Within M06-SX, SrPt2ZnCd (I-4m2) is found to have an electronic density of states near the Fermi level (within about 0.2 eV) of 0.281 states/eV per atom.
Within PBEsol, hexagonal Mn₂Ge (manganese germanide) (P6₃/mmc, #194) (ε_biax = +1% in the (0001) plane) is found to have a theoretical bandgap of 0.00 eV.
Within r2SCAN+rVV10, monoclinic molybdenum trifluoride (MoF₃) (C2/m, #12) is found to have a Mo–neighbour distance averaged over the 6 closest atoms of 2.036 Å.
Hf2IrCo3 (R-3m) was studied in HISS (remark: doubtful: the cells may be in different spin or electronic states, so their differences needn't come from the stated change), where its average volume per atom equals 15.2 Å³/atom.
Within PET-MAD-S 1.6 (machine-learned potential), monoclinic hafnium oxide (uniaxially strained by -2.4% along [100]) is found to have an average lattice thermal conductivity at room temperature of 13.01 W/mK and a κl,avg (300 K, no isotope scattering) of 13.07 W/mK. In experiments on unstrained HfO2 (monoclinic, P21/c), the thermal conductivity is 1.14 W/(m K).
orthorhombic CaZn₂O₃ (calcium zinc oxide) (Immm, #71) was studied in MACE-MPA-0 (machine-learned potential), where its B0 equals 123 GPa.
hexagonal intermetallic Zr₂Al (P-62m, #189) was studied in r2SCAN+rVV10, where its ΔEf equals -0.27 eV per atom.
Within LDA, Fe2O3 (R-3c) (remark: doubtful: it includes the strain energy of another functional's geometry) is found to have a ΔEf of -1.63 eV per atom. In the lab, it shows a formation enthalpy of -824.2 kJ/mol, or -1.708 eV/atom (α, 298 K).